B31 nickel monosilicide(001) surface, 8.3 Å thick film by RPBE -> work function Φ 4.30 eV; vs measured: NiSi (Pnma): work function = 4.82 eV
iron platinum (FePt), film with its surfaces parallel to the (110) planes, around 11 Å thick, {100} surface in the parent cubic setting, substitutional Si on the outermost Fe sites by DFT-PBE -> work function Φ 4.85 eV
TiSi (P63/mmc), (10-10) surface, 8.9 Å film by DFT-PBE -> work function Φ 4.39 eV
LaMnSi2(001) surface (Cmcm, No. 63), 4.0 Å thick film by DFT-PBE -> work function Φ 3.46 eV
TiNbN2 (P-6m2), (11-20) surface, 8.7 Å film by DFT-PBE -> work function Φ 3.90 eV
B2 AlRu(110) surface, 6.4 Å thick film by DFT-PBE -> work function Φ 4.71 eV
potassium (K), film with its surfaces parallel to the (111) planes, roughly 12 Å in thickness, outermost K sites occupied by Cs by DFT-PBE -> work function Φ 1.82 eV
pyrite iridium oxide(110) surface, 5.2 Å thick film by r2SCAN+D3(BJ)-ATM (remark: doubtful: the cells may differ in a second way, such as a distortion that only some of them made, so their differences needn't come from the stated change) -> work function Φ 5.57 eV